formula  system  functional  remark  result
a 4-atom Zn cluster on a free monolayer of MoS2, with one top S in 16 missing  lowest heaped or upright form  r²SCAN+rVV10  -  minimum Zn–Zn distance within the cluster 2.35 angstrom; d_min(S_surf) 2.50 angstrom; net Bader charge of the cluster 0.84 e; Hirshfeld net spin population N↑ − N↓ of the cluster 0.2 μ_B; cluster–substrate binding energy excluding the relaxation of the detached cluster (positive = bound) 3.90 eV
a 3-atom Zn cluster on bare β-Si3N4(0001)  lowest heaped or upright form  r²SCAN+rVV10  the surface is metastable, as it has a lower form  minimum Zn–Zn distance within the cluster 2.42 angstrom; d_min(N_surf) 2.00 angstrom; net Bader charge of the cluster 1.50 e; Hirshfeld net spin population N↑ − N↓ of the cluster 0.0 μ_B; cluster–substrate binding energy excluding the relaxation of the detached cluster (positive = bound) 4.37 eV
Zn_2 cluster adsorbed on Al(111)  lowest-energy 3D or upright configuration  r²SCAN+rVV10  -  minimum Zn–Zn distance within the cluster 2.49 angstrom; d_min(Al_surf) 2.55 angstrom; Hirshfeld net spin population N↑ − N↓ of the cluster 0.0 μ_B; cluster–substrate binding energy excluding the relaxation of the detached cluster (positive = bound) 1.57 eV
Zn_5 adsorbed on the (2×2) O(hcp)/Ru(0001) surface at 0.25 ML O coverage  lowest-energy flat-lying configuration  r²SCAN+rVV10  the slab's magnetism may be an artefact  minimum Zn–Zn distance within the cluster 2.52 angstrom; d_min(Ru_surf) 2.50 angstrom; net Bader charge of the cluster 1.19 e; Hirshfeld net spin population N↑ − N↓ of the cluster 0.0 μ_B; cluster–substrate binding energy excluding the relaxation of the detached cluster (positive = bound) 7.86 eV